r2SCAN run on TaFe4Ag (F-43m) finished: absorption of a small sphere in water (400 to 700 nm) = 14 μm²/μm³, absorption of a small sphere in water (700 to 1350 nm) = 4.1 μm²/μm³